Computed values

CrPdFe3Ni (space group R3m) by PBEsol (remark: doubtful: the cells may be in different spin or electronic states, so their differences needn't come from the stated change) => net magnetization 0.8 μB per atom
TiAuGa (space group F-43m), on the lattice of HfAuGa by HSE06 => theoretical E_g (direct) 1.229 eV